Calculated properties

compound & space group & system & method & calculated band gap [eV] \\
\hline
BaTiO2S & Pmm2, orthorhombic & -2.4% (010) biaxial strain, out-of-plane dimension fixed & PBEsol & 1.51 \\